Simulation summary

Calculations on OH on the 0.25 ML fcc-O (2×2) precovered Pt(111) surface (coverage 0.94 per nm², intact) with RPBE yield a shortest bond from adsorbate O to surface Pt of 2.00 Å.